Calculations on solid Cr(C8H13O3)3 (C8H13O3 has SMILES CC([O-])=CC(=O)OC(C)(C)C) (molecular crystal, space group P21/c, 4 formula units per primitive cell, hypothetical packing copied from the Fe analogue) with rev-vdW-DF2 yield an average Cr-O bond distance of 1.962 Å, a nearest H–H distance between neighbouring molecules of 2.03 Å, a closest intermolecular C···H contact of 2.75 Å and a closest intermolecular O···H contact of 2.51 Å.
Calculations on a Cl-on-P substitution (ClP) in 3C-GaP (neutral, Cl relaxed off the site) with r²SCAN yield an off-centre shift of chlorine relative to the lattice site of 0.95 Å.
With harmonic transition-state theory on optB88-vdW//rev-vdW-DF2, we obtain for the reaction HBr* → Br* + H* on Si-terminated NbSi2(10-12) precovered with 6.5 Br per nm² (1.53 nm² cell) (remark: the same calculation in rev-vdW-DF2 missed its lab check on clean surfaces' barriers; the surface itself rearranges) a log10 of the forward rate constant in s⁻¹ at 200 °C of 5.4, a log10 of the forward rate constant in s⁻¹ at 300 °C of 6.6, a log10 of the forward rate constant in s⁻¹ at 400 °C of 7.5, a log10 of the reverse rate coefficient in s⁻¹ per surface site at 300 °C, for unit coverages of the reacting species of 2.6 and a log10 of the unblocked reaction probability per gas-surface encounter at 300 °C (no blocking by the layer) of -5.3.
With r2SCAN+rVV10 on rescaled r2SCAN geometries, we obtain for interstitial B diffusion in MoSi2 [I4/mmm, #139] (remark: not checked against measurements) a migration energy Em along [001] excluding zero-point energy of 2.45 eV and a diffusion barrier along [001] with r2SCAN zero-point correction of 2.42 eV.
With r²SCAN, we obtain for 2D SnGeS2 (SnS prototype), top Ge+S, bottom Sn+S (uniform polarization reversal at fixed lattice) (remark: not checked against measurements) a ferroelectric switching barrier of 545.73 meV per 4-atom cell.
With transition-state theory on HSE06-D3(BJ)//r2SCAN+rVV10, we obtain for the reaction GeH4(g) → GeH3* + H* (dissociative adsorption; GeH3 goes to the N atom and H to the In atom) at two top atoms that face each other across a trough (bare In and bare N) on bare InN(10-10) surface (1.61 nm² cell) (remark: r2SCAN+rVV10 missed its lab check on barriers) a lg(r/s⁻¹) per free surface site, gas → TS, 1 Torr, 700 °C of 4.4, a log k (base 10, s⁻¹) referenced to the adsorbed state, T = 400 °C of 10.7, a log k (base 10, s⁻¹) referenced to the adsorbed state, T = 550 °C of 10.8 and a log k (base 10, s⁻¹) referenced to the adsorbed state, T = 700 °C of 11.0.
With ωB97M-V/SMD//B3LYP-D4, we obtain for the aqueous cleavage of the Zn-O bond of Zn(OH)(H2O)2-OSn(OH)3 (a cluster model of an oxide of In, Ga, Zn or Sn, such as IGZO or ITO) by H2O2 (keeping its O-O bond) (3 further explicit waters, etchant at 1 mol/L, a path on which the metal first binds the new group) (remark: this method missed its lab check; the metal has fewer neighbors than in many solids, so may react far more easily than its film; the metal may hold too few waters; ωB97M-V's barriers on metals are below measured ones; forms with a further bridge, which can be much lower, were left out) a Δ‡G at 25 °C (greatest increase from the reactants or any preceding local minimum) of 35.7 kJ mol⁻¹ and a log10(k_Eyring/s⁻¹) per bond at 25 °C with 1 mol/L etchant of 6.5.
With CCSD(T) with a fixed core hole on r2SCAN+rVV10 geometries, we obtain for an N atom (bonded to C) of gaseous hydrogen cyanide (HCN) (isolated molecule) a N 1s binding energy shift relative to N bonded to 3 H in gas-phase NH3 of 1.25 eV.
Calculations on a single Cr adatom at a close-packed step of Au(100) with RPBE yield an adsorption energy difference between the foot of the step and the terrace (step minus terrace, negative if the step is favored) of -0.226 eV.
Calculations on the complex formed by a Zn-on-Al substitution and a Ga-on-Al substitution (ZnAl–GaAl) in α-Al2O3 (charge 0, spin 1/2, about C1 symmetry, nucleus: Zn with 5 O at 1.91 to 2.16 Å, part of the defect, 2.26 Å from the atom with the most spin) with PBEsol on HSE06 geometries (remark: HSE06, which gave the structure, may spread the hole too far; the isotropic part lacks core polarization) yield an isotropic part of the zinc-67 hyperfine coupling of -20.4 MHz and an axial hyperfine parameter b(⁶⁷Zn) (where A∥ = a + 2b) of 10.9 MHz.
Calculations on the gas-phase protolysis Rh(C2H4)2(acac) + PH3 → Rh(C2H4)2(PH2) + Hacac (Hacac: acetylacetone (enol), acac: acetylacetonate) with ωB97M-V//ωB97X-D3(BJ) (remark: this method missed its lab check on activation energies; the saddle lies below the separated products) yield a singlet TS enthalpy relative to isolated reactants (T = 298 K) of 85.3 kJ mol⁻¹.
With rev-vdW-DF2, we obtain for a 3-atom Mn cluster on monolayer 1T-HfS2 (lowest form found, unreacted with the surface) (remark: the same calculation in r2SCAN+rVV10 missed its lab check; its magnetic state differs between methods; the flat form isn't level) a binding energy per atom relative to isolated adatoms (positive = bound) of -0.23 eV, an energy required to detach a single atom from the cluster onto the bare surface as an isolated adatom of -0.07 eV and a binding energy per atom relative to free atoms (positive = bound) of 2.45 eV.
Calculations on gaseous Ni(acac)2 (name: bis(acetylacetonato)nickel) with binary-encounter-Bethe (BEB) theory on G0W0 levels//ωB97X-D3(BJ) (remark: not checked against measurements; a ground state's spin is unsure; spin-contaminated) yield a 10 eV total electron ionisation (EI) cross-section of 0.539 Å², a 12 eV total electron ionisation (EI) cross-section of 1.77 Å², a 15 eV total electron ionisation (EI) cross-section of 4.59 Å², a 20 eV total electron ionisation (EI) cross-section of 11.7 Å², a 30 eV total electron ionisation (EI) cross-section of 22.5 Å² and a 50 eV total electron ionisation (EI) cross-section of 32.3 Å².
With HSE, we obtain for an O atom (bonded to 1 Al at 1.77 Å and 2 Zr at 1.96 to 2.62 Å; 1.5 Å from the defect's centre; 0.3 Å into the amorphous ZrO2 from the interface) at an O vacancy (charge +2; 1.1 Å into the amorphous Al2O3 from the interface) in a stack of amorphous ZrO2 film on amorphous Al2O3 (remark: one small model of the interface) an IAO partial charge on O in the ground state of -0.83 e.
With rev-vdW-DF2//r2SCAN+rVV10, we obtain for the reaction O-Ga(NMe2)2* + H2O → O-Ga(NMe2)(OH)* + HNMe2 (co-reactant's ligand exchange; following O-H* + Ga(NMe2)3 → O-Ga(NMe2)2* + HNMe2; the grafted Ga is bonded to one O and one OH of the surface) on (010)-oriented β-Ga2O3 with a hydroxylated surface, 5.8 terminal and 5.8 bridge-bonded OH per nm² (1.37 nm² cell) (remark: not checked against measurements; other bonds change too) a reaction energy with both reactants and products at infinite separation of 0.03 eV and an energy cost of desorbing the gaseous product from the surface of 0.73 eV.
Calculations on Sb on Y's site in cubic Y2O3 [Ia-3] (on the Y site with 6 O neighbours at a mean 2.28 Å, net spin 0 μB at charge 0 and 1 μB at charge -1, in a metastable form at charge 0) with HISS (remark: one charge is never the lowest (negative U); such values missed their lab check) yield an E_rel (q = 0, from the q = -1 geometry) of 2.07 eV.
Calculations on the reaction Ni(iPr-dad)2* → Ni(CH3CH(CH3)NCHCHNC(CH3)CH3)(iPr-dad)* + H* on Ni/Si-terminated NiSi(111) precovered with 2.6 H per nm² (1.54 nm² cell, iPr-dad: 1,4-diisopropyl-1,4-diazabutadiene) with r2SCAN+rVV10//rev-vdW-DF2 (remark: the same calculation in rev-vdW-DF2 missed its lab check on clean surfaces' barriers; any barrier to entering the layer is left out) yield an apparent activation energy relative to the gas-phase reactant of -1.33 eV.
Calculations on an O vacancy with added N near the interface of amorphous HfO2 on amorphous In3GaZn2O8 (0.5 Å into the amorphous In3GaZn2O8 from interface 2) with TASK (remark: one site in one model; a metastable level in HSE06; the glass itself may hold the carrier; includes a wider rearrangement of the stack; the same calculation in HSE06 missed its lab check) yield a (+4/+3) charge transition level above the VBM of amorphous In3GaZn2O8 of 0.84 eV.
Calculations on the reaction Mg(CNCH3)2* + 2 Cl* → Mg vacancy + MgCl2(CNCH3)2(g) at a top Mg atom (originally bonded to 5 Cl) on MgCl2 (10-14) (1.56 nm² cell) with RPBE//r2SCAN+rVV10 (remark: not checked against measurements; a state may be metastable) yield a ΔE_des of the etch product of 0.84 eV.
With r2SCAN+rVV10 on r2SCAN geometries, we obtain for the recoil ejection of GaH from the surface of GaN(0001), with H on three in four of the top Ga atoms (kick along the outward normal to the group GaH as a whole, which has 3 Ga-N bonds to the surface and whose Ga lies 1.55 Å below the highest atom, 1.05 nm² cell at 0 K) (remark: not checked against measurements) an energy to remove a neutral GaH fragment to infinity without any relaxation of 7.96 eV.
Calculations on a Nb-on-B substitution (NbB) in zinc-blende BN with DD-RSH-CAM yield a maximum stable charge state, q_max of 2 e and a lowest stable charge state of 0.00 e.
Calculations on Br atom adsorption on the (0001) surface of Ru [P63/mmc, #194] (unreconstructed, with the A step (close-packed, with a square microfacet), on the vicinal (01-19) surface with terraces 10.5 Å wide on average, between A and B steps in turn, one Br per 8.1 Å of step, with Br at the step, bonded to 2 Ru of the step's edge and 2 Ru of the step's foot) with GGA-PBEsol yield a Δz above the unrelaxed step-edge atoms of 0.40 Å, a Δx from the unrelaxed step edge (+x towards the lower terrace) of 1.92 Å and a minimum Br-Ru distance of 2.54 Å.
Calculations on the ligand transfer F* + Ga(CH3)3 → CH3* + GaF(CH3)2, which hands CH3 to the added Al atom (originally bonded to 5 F) on α-AlF3(01-12) plus one AlF3 unit (1.92 nm² cell) with r2SCAN+rVV10 (remark: the saddle covers only part of the step) yield a q_Bader(Al, reacting atom) at the TS of 2.63 e, a q_Bader(F, reacting atom) at the TS of -0.86 e, a q_Bader(Ga, reacting atom) at the TS of 1.41 e and a q_Bader(C, reacting atom) at the TS of -0.62 e.
With transition-state theory with Eckart tunneling on CCSD(T)//ωB97X-D3(BJ), we obtain for SiFI3 + HI → SiI4 + HF (gas-phase protonolysis) (remark: the same calculation in ωB97M-V missed its lab check on rates; its basis overbinds saddles with such heavy atoms, so the barrier is probably too low) a log10 k at 100 °C (high-pressure limit, k in cm³ molecule⁻¹ s⁻¹) of -40.4, a log10 k at 200 °C (high-pressure limit, k in cm³ molecule⁻¹ s⁻¹) of -34.7, a log10 k at 300 °C (high-pressure limit, k in cm³ molecule⁻¹ s⁻¹) of -30.9 and a log10 k at 400 °C (high-pressure limit, k in cm³ molecule⁻¹ s⁻¹) of -28.3.
Calculations on the Ag-P complex formed by replacing two Cu atoms with one Ag and one P in Cu [Fm-3m, #225] (108-site supercell) with r²SCAN yield a d(Ag–P) in the lowest-energy structure found of 3.61 Å.
Calculations on Al(CH3)3* + PtF6* → Al(CH3)3F* + PtF5* on Pt(111) with optB88-vdW//rev-vdW-DF2 (remark: this method puts whole depositions too far uphill; a bond is so stretched that an adsorbate may be little more than its pieces) yield an energy change of the surface reaction, each species adsorbed on its own of -1.92 eV.
With rev-vdW-DF2 on r2SCAN+rVV10 geometries, we obtain for one He atom in Si-rich a-SiN:H with 13 at.% H (Si52N56H16 model) (at one cell's bottleneck, in a ring of 9 Si and 5 N atoms, centred 1.33 Å from the nearest atom of the undisturbed glass, closest contact He to H 1.87 Å) (remark: not checked against measurements; the glass is a bond-switching model) a gas permeation barrier, taken as the maximum insertion energy along the easiest path through the glass with respect to the free gas of 1.01 eV and an Ea for diffusion (highest transition state on the easiest route through the glass vs. the most stable site) of 1.04 eV.
Calculations on the reaction O-Hf(C5H5)(NMe2)2* + H2O → O-Hf(C5H5)(NMe2)(OH)* + HNMe2 (co-reactant's ligand exchange; following O-H* + HfCp(NMe2)3 → O-Hf(C5H5)(NMe2)2* + HNMe2; the grafted Hf is bonded to two O of the surface) on amorphous InGaZnO4 with 6.9 OH/nm² (1.16 nm² cell) with rev-vdW-DF2//r2SCAN+rVV10 (remark: r2SCAN+rVV10 missed its lab check on barriers; a higher saddle may lie on the way; a lower path may exist; one patch of a glass that a learned potential made; the path ends above the lowest product, and the step's own rise may be far lower; the saddle may be that of another motion) yield an energetic span of the reaction path, desorption included (largest rise from any state to a later one) of 1.69 eV.
Calculations on interstitial oxygen near the interface between amorphous Al2O3 and monolayer MoS2 (0.4 Å into the monolayer MoS2 from interface 1, bonded to 1 S at charge 0, bonded to 2 Al + 1 H at charge -2) with HSE06+D3(BJ) (remark: one site in one model; a metastable level; the defect moves or rebonds away from this site; its depth differs with its charge; this method missed its lab check; includes rebonding) yield a vertical -2 → -1 transition level above the valence band maximum of monolayer MoS2 of 0.45 eV, a structural relaxation energy after vertical charging, q = -2 to q = -1 of 0.92 eV and a configuration coordinate displacement ΔQ for the -1/-2 transition of 4.4 amu^½ Å.
With RPBE//rev-vdW-DF2, we obtain for the surface reaction Si3H8* → SiH3SiH2SiH2* + H* on the Si-terminated MnP-type RhSi(011) surface (axes b < a < c) (remark: it probably has a faster way to split; the reactant is unbound in this method, so this means little) an activation barrier relative to the adsorbed reactant of 0.01 eV.
Calculations on the recoil ejection of HfF from the surface of rearranged form of amorphous HfO2 with F, then modified (O replaced by 2 F: 0.8 per nm²) (kick along the outward normal to the group HfF as a whole, which has 2 Hf-O and 5 Hf-F bonds to the surface and whose Hf lies 1.77 Å below the highest atom, 1.19 nm² cell at 0 K) with r2SCAN molecular dynamics (remark: not checked against measurements; it probably comes clear as an ion, and the cost of making it neutral is counted; may be off, as the trajectory didn't conserve energy well; a learned potential made the glass) yield an outward E_kin of HfF5 after escape (estimate for 16.41 eV recoil) of 0.28 eV.
Calculations on Mo diffusion via vacancies in V2AlC [P63/mmc, #194] (on Al's site, paired with a vacancy of Al) with r²SCAN (remark: not checked against measurements; activation energies built on it missed their lab check) yield a barrier to migration parallel to the (001) plane of 1.34 eV and an E_saddle,max (solute hops) − E_min (solute–vacancy pair) of 1.34 eV.